Calculated properties

rigid-ion Morse (force field) gives MgZn₃O₄ (space group Cm, #8) (+1% uniaxial strain along [001]) a mean atomic volume of 11.8 Å³ per atom.
MACE-MPA-0 (machine-learned potential) predicts that La₄MnFe₃Si₄ (space group P4̄m2, #115) (+3% biaxial strain in the (110) plane) has a mean atomic volume of 20.8 Å³ per atom.